DFT results

Formula, Symmetry, System, Functional, Magnitude of the Zr displacement from its lattice site for defect charge +3 [Å]
ferroelectric LiTaO3, #161, tantalum-site zirconium, DD-RSH-CAM, 0.17